First-principles data

| Crystal | Symmetry | System | Functional | Remark | Result | experimental value |
|---|---|---|---|---|---|---|
| tetragonal CsRbPb2Br6 | No. 123 | - | LAK | - | hole effective mass (harmonic mean over directions) 0.215 m₀ | - |
| monoclinic ordered Hf0.5Zr0.5O2 | No. 7 | - | PBE | - | hole effective mass (harmonic mean over directions) 1.931 m₀ | - |
| trigonal In4BSc3N8 | No. 156 | - | LDA | - | hole effective mass (harmonic mean over directions) 0.499 m₀ | - |
| rhombohedral Bi2O3 | No. 167 | - | PBE | - | hole effective mass (harmonic mean over directions) 1.317 m₀ | - |
| rock-salt MgS | Fm-3m | -1% biaxial strain in the (001) plane | PBEsol | - | hole effective mass (harmonic mean over directions) 0.486 m₀; E_strain 1.993 meV per atom; ⟨σ∥⟩ (tension positive) -1.828 GPa | - |
| trigonal In3Al3PAs5 | No. 156 | - | PBE | - | hole effective mass (harmonic mean over directions) 0.134 m₀ | - |
| TiSn2HfO8 | P-1 | - | LDA+U | - | hole effective mass (harmonic mean over directions) 1.696 m₀ | - |
| monoclinic SnGe7SSe7 | No. 6 | +1.5% [001] uniaxial strain, lateral dimensions fixed | optB88-vdW | - | hole effective mass (harmonic mean over directions) 0.403 m₀ | - |
| rhombohedral GaInO3 | No. 161 | ε_biax = +1.5% in the (0001) plane | WC | - | hole effective mass (harmonic mean over directions) 1.562 m₀; E_strain 5.829 meV per atom; ⟨σ∥⟩ (tension positive) 5.449 GPa | - |
| tetragonal Pb2SnTiO6 | No. 99 | - | rev-vdW-DF2 | - | hole effective mass (harmonic mean over directions) 0.634 m₀ | - |
| Sc3Ga2AlN6 | P3m1 | - | PBE | doubtful | hole effective mass (harmonic mean over directions) 6.155 m₀ | - |
| monoclinic ZnInGaTe4 | No. 5 | (001) biaxial strain, ε∥ = +3%, ε⊥ = 0 | PBEsol | doubtful: it relaxed to a cell whose proportions differ from the given one's by over 8% | hole effective mass (harmonic mean over directions) 0.178 m₀; E_strain 12.34 meV per atom; ⟨σ∥⟩ (tension positive) 2.022 GPa | - |
| cubic CaMgGe | No. 216 | - | vdW-DF-cx | - | hole effective mass (harmonic mean over directions) 1.024 m₀; G_VRH 28.45 GPa; modulus of elasticity (Hill average) 69.54 GPa; c11 95.69 GPa; c12 14.70 GPa | - |
| alpha-CdIn2Se4 | - | - | LDA | - | hole effective mass (harmonic mean over directions) 0.721 m₀ | - |
| anhydrite (CaSO4) | - | - | r²SCAN+rVV10 | doubtful | hole effective mass (harmonic mean over directions) 3.533 m₀ | - |
| cubic perovskite CsMgF3 | - | under uniaxial strain of +1.5% in the [111] direction | r²SCAN | - | hole effective mass (harmonic mean over directions) 1.309 m₀ | - |
| 8H-SiC | - | under uniaxial strain of +0.75% in the [11-20] direction | optB88-vdW | - | hole effective mass (harmonic mean over directions) 0.665 m₀ | unstrained SiC (phase not stated): hole mass = 1 m_e (mean value) |
| tetragonal GeSi2 | No. 119 | under uniaxial strain of +2% in the [001] direction | PBEsol | - | hole effective mass (harmonic mean over directions) 0.163 m₀; E_strain 2.913 meV per atom; uniaxial tensile stress (negative in compression) 2.280 GPa | - |
| trigonal ordered CaCl1.5Br0.5 | No. 156 | - | PBE+D4 | - | hole effective mass (harmonic mean over directions) 1.633 m₀ | - |
| orthorhombic ScTaO4 | No. 65 | - | PBE | - | hole effective mass (harmonic mean over directions) 2.233 m₀; G_VRH 93.19 GPa; modulus of elasticity (Hill average) 239.8 GPa; Voigt-Reuss-Hill Poisson ratio ν_VRH 0.287; longitudinal acoustic velocity (polycrystalline average) 6.882 km/s | - |
| monoclinic CdNiCl4 | No. 12 | - | r²SCAN+rVV10 | - | hole effective mass (harmonic mean over directions) 1.377 m₀; largest on-site spin moment 1.623 μ_B | - |
| rhombohedral NiBrI | No. 160 | - | PBE | - | hole effective mass (harmonic mean over directions) 0.698 m₀; largest on-site spin moment 1.258 μ_B | - |
| orthorhombic Ge3HfO8 | No. 71 | - | GLLB-SC | - | hole effective mass (harmonic mean over directions) 1.942 m₀ | - |
| monoclinic PbTe2O5 | No. 14 | - | PBEsol | doubtful | hole effective mass (harmonic mean over directions) 2.408 m₀ | - |